First-principles data

gas-phase dissociative ionization e⁻ + Ta(NtBu)Br → Ta(NtBu) + Br⁺ + 2 e⁻ by ωB97M-V//ωB97X-D3(BJ) (remark: not checked against measurements; includes a large, rough spin-orbit shift; a ground state's spin is unsure; spin-contaminated) => 0 K thermochemical threshold energy 15.50 eV
gas-phase dissociative ionization e⁻ + Mg(NH2)(NEtMe) → Mg(NEtMe) + NH2⁺ + 2 e⁻ by B2GP-PLYP-D3(BJ)//ωB97X-D3(BJ) (remark: not checked against measurements) => 0 K thermochemical threshold energy 14.64 eV
electron-impact fragmentation of Ru(CO)(PH3) gas into the anion Ru(CO)⁻ and the cation PH3⁺ by ωB97M-V//ωB97X-D3(BJ) (remark: not checked against measurements; unsure, as CCSD(T) disagrees; a ground state's spin is unsure) => 0 K thermochemical threshold energy 10.15 eV
the gas-phase dissociative electron attachment e⁻ + AlH(NHtBu) → AlH + NHtBu⁻ by r2SCAN-D4//ωB97X-D3(BJ) (remark: not checked against measurements) => 0 K thermochemical threshold energy 2.34 eV
H-loss channel giving CH2CCN⁻ in DEA to gaseous CH2=CHCN, parent molecule: acrylonitrile by r2SCAN-D4//ωB97X-D3(BJ) (remark: not checked against measurements) => 0 K thermochemical threshold energy 2.40 eV
Cl atom elimination from SiHFCl2 upon gas-phase electron capture to leave the SiHFCl⁻ anion by r2SCAN-D4//ωB97X-D3(BJ) (remark: not checked against measurements) => 0 K thermochemical threshold energy 2.91 eV
gas-phase dissociative ionization e⁻ + SiCl(NHMe) → SiCl⁺ + NHMe + 2 e⁻ by r2SCAN-D4//ωB97X-D3(BJ) (remark: not checked against measurements) => 0 K thermochemical threshold energy 11.55 eV
Ta(OH)2⁺ + OH⁻ channel in the electron-impact ion-pair dissociation of gas-phase Ta(OH)3 by B2GP-PLYP-D3(BJ)//ωB97X-D3(BJ) (remark: not checked against measurements; a ground state's spin is unsure) => 0 K thermochemical threshold energy 10.54 eV
the gas-phase dissociative electron attachment e⁻ + HfCp2(OH)2 → HfCp2(OH)⁻ + OH by B2GP-PLYP-D3(BJ)//ωB97X-D3(BJ) (remark: not checked against measurements) => 0 K thermochemical threshold energy 4.79 eV
gas-phase dissociative ionization e⁻ + NiF(acac) → Ni(acac)⁺ + F + 2 e⁻, acac: acetylacetonato by B2GP-PLYP-D3(BJ)//ωB97X-D3(BJ) (remark: not checked against measurements) => 0 K thermochemical threshold energy 11.89 eV
Cl⁻ + NiCl·THF channel in gas-phase DEA to the adduct NiCl2·THF, thf: tetrahydrofuran by r2SCAN-D4//ωB97X-D3(BJ) (remark: not checked against measurements) => 0 K thermochemical threshold energy 0.03 eV
the gas-phase ion-pair formation e⁻ + AlMe(NEtMe) → Al(NEtMe)⁺ + CH3⁻ + e⁻ by ωB97M-V//ωB97X-D3(BJ) (remark: not checked against measurements) => 0 K thermochemical threshold energy 9.10 eV
gas-phase dissociative electron attachment e⁻ + iPrCp → C5H4⁻ (SMILES [C]1C=CC=C1) + iPr, parent molecule: isopropylcyclopentadienyl radical by PBE0-D3(BJ)//ωB97X-D3(BJ) (remark: not checked against measurements) => 0 K thermochemical threshold energy 2.54 eV
electron-impact ion-pair formation from gas-phase GeH(CF3) giving rearranged Ge(CF3)⁺ and H⁻ by CCSD(T)//ωB97X-D3(BJ) (remark: not checked against measurements) => 0 K thermochemical threshold energy 9.51 eV
electron-impact dissociative attachment of CHF2CHF gas forming C2HF3 and H⁻, parent molecule: 1,2,2-trifluoroethyl radical by B2GP-PLYP-D3(BJ)//ωB97X-D3(BJ) (remark: not checked against measurements) => 0 K thermochemical threshold energy 1.33 eV
gas-phase dissociative ionization e⁻ + WOF4(NHMe2) → WF4(NHMe2) + O⁺ + 2 e⁻ by ωB97M-V//ωB97X-D3(BJ) (remark: not checked against measurements) => 0 K thermochemical threshold energy 20.79 eV
the gas-phase ion-pair formation e⁻ + Ru(C6H6) → Ru⁻ + C6H6⁺ + e⁻ by ωB97M-V//ωB97X-D3(BJ) (remark: not checked against measurements; an atom's spin-orbit lowering may be too small) => 0 K thermochemical threshold energy 10.04 eV
the gas-phase dissociative ionization e⁻ + MoCp2Cl → MoCp2⁺ + Cl + 2 e⁻ by r2SCAN-D4//ωB97X-D3(BJ) (remark: not checked against measurements) => 0 K thermochemical threshold energy 9.40 eV
gas-phase dissociative electron attachment e⁻ + SiH2(PMe3) → SiH(PMe3) + H⁻ by PBE0-D3(BJ)//ωB97X-D3(BJ) (remark: not checked against measurements) => 0 K thermochemical threshold energy 2.51 eV
the gas-phase ion-pair formation e⁻ + AuMe(PMe3) → AuMe⁻ + PMe3⁺ + e⁻ by PBE0-D3(BJ)//ωB97X-D3(BJ) (remark: not checked against measurements) => 0 K thermochemical threshold energy 9.03 eV
O⁻ + Os channel in DEA to gaseous OsO by B2GP-PLYP-D3(BJ)//ωB97X-D3(BJ) (remark: not checked against measurements; a ground state's spin is unsure; lacks the spin-orbit correction) => 0 K thermochemical threshold energy 3.75 eV
gas-phase dissociative electron attachment e⁻ + AlHPh → AlPh⁻ + H by ωB97M-V//ωB97X-D3(BJ) (remark: not checked against measurements) => 0 K thermochemical threshold energy 1.70 eV
electron-impact dissociative attachment of MnOF gas forming MnF and O⁻ by ωB97M-V//ωB97X-D3(BJ) (remark: not checked against measurements; spin-contaminated) => 0 K thermochemical threshold energy 2.56 eV
the gas-phase dissociative electron attachment e⁻ + TeCl(NMe2) → TeCl + NMe2⁻ by B2GP-PLYP-D3(BJ)//ωB97X-D3(BJ) (remark: not checked against measurements) => 0 K thermochemical threshold energy 1.55 eV
the gas-phase dissociative electron attachment e⁻ + MoO2ClBr → MoOClBr + O⁻ by r2SCAN-D4//ωB97X-D3(BJ) (remark: not checked against measurements) => 0 K thermochemical threshold energy 4.90 eV
gas-phase dissociative electron attachment e⁻ + ZnH(OEt) → ZnH + OEt⁻ by r2SCAN-D4//ωB97X-D3(BJ) (remark: not checked against measurements) => 0 K thermochemical threshold energy 2.01 eV
gas-phase dissociative electron attachment e⁻ + GeMe3(SiCl3) → GeMe3⁻ + SiCl3 by PBE0-D3(BJ)//ωB97X-D3(BJ) (remark: not checked against measurements) => 0 K thermochemical threshold energy 2.18 eV
gas-phase dissociative ionization e⁻ + GaMe(nBu) → Ga(nBu) + CH3⁺ + 2 e⁻ by B2GP-PLYP-D3(BJ)//ωB97X-D3(BJ) (remark: not checked against measurements) => 0 K thermochemical threshold energy 11.20 eV
gas-phase dissociative electron attachment e⁻ + InMe3(C2H4) → InMe3⁻ + C2H4 by PBE0-D3(BJ)//ωB97X-D3(BJ) (remark: not checked against measurements) => 0 K thermochemical threshold energy 0.03 eV
gas-phase dissociative ionization e⁻ + SnMe(OMe)3 → Sn(OMe)3⁺ + CH3 + 2 e⁻ by B2GP-PLYP-D3(BJ)//ωB97X-D3(BJ) (remark: not checked against measurements) => 0 K thermochemical threshold energy 10.34 eV
gas-phase ion-pair formation e⁻ + AlEt2Cl → AlEtCl⁻ + C2H5⁺ + e⁻ by r2SCAN-D4//ωB97X-D3(BJ) (remark: not checked against measurements) => 0 K thermochemical threshold energy 9.89 eV
electron-impact dissociative attachment of PbBr3 gas forming PbBr2 and Br⁻ by ωB97M-V//ωB97X-D3(BJ) (remark: not checked against measurements) => 0 K thermochemical threshold energy -2.46 eV